Compound  Space group  Case  lab value  Theory  Result
CuAu-I-type GaAs₀.₅Sb₀.₅  -  -  -  GGA-PBE  unit cell dimension a 4.237 Å; lattice constant c 5.988 Å; density 5.193 g/cm3; average nearest-neighbor distance 2.566 Å
Ti₂WHfC₄  C2/m  -  -  GGA-PBE  unit cell dimension a 10.34 Å; b 3.128 Å; lattice constant c 5.421 Å; density 9.745 g/cm3; average nearest-neighbor distance 2.182 Å; cell angle beta (conventional cell) 100.2 degrees
Si₂CGe  P3m1  -0.5% biaxial strain in the (0001) plane  -  GGA-PBEsol  unit cell dimension a 3.426 Å; lattice constant c 17.69 Å; density 3.900 g/cm3; average nearest-neighbor distance 2.048 Å; min. Ge–1NN distance 2.261 Å; d_max from Ge to its first coordination shell 2.383 Å
RuZrSr₂O₆  P4/mmm  at 4 GPa  -  GGA-PBE  unit cell dimension a 4.046 Å; lattice constant c 8.074 Å; density 5.822 g/cm3; average nearest-neighbor distance 2.160 Å; min. Zr–1NN distance 2.023 Å; d_max from Zr to its first coordination shell 2.074 Å
Rb3TaNb2O9  Cm  -  -  GGA-PBEsol  unit cell dimension a 5.734 Å; b 5.724 Å; lattice constant c 12.15 Å; density 6.387 g/cm3; average nearest-neighbor distance 2.088 Å; cell angle beta (conventional cell) 90.12 degrees
CdCuO2  R3m  -0.5% uniaxial strain along [0001]  -  GGA-PBE  unit cell dimension a 3.408 Å; lattice constant c 16.89 Å; density 6.098 g/cm3; average nearest-neighbor distance 2.036 Å; d_max from Cu to its first coordination shell 2.027 Å
Te  P3₁21  -  a = 4.45, c = 5.9 Å (hexagonal), density 6.2 g/cm³ (trigonal, 298 K)  r²SCAN  unit cell dimension a 4.577 Å; lattice constant c 5.902 Å; density 5.936 g/cm3; average nearest-neighbor distance 2.826 Å
NbTaCs₂O₆  Pmm2  -2.4% biaxial strain in the (001) plane  -  r²SCAN  unit cell dimension a 3.740 Å; b 7.483 Å; lattice constant c 6.367 Å; density 5.924 g/cm3; average nearest-neighbor distance 2.107 Å; min. Nb–1NN distance 1.789 Å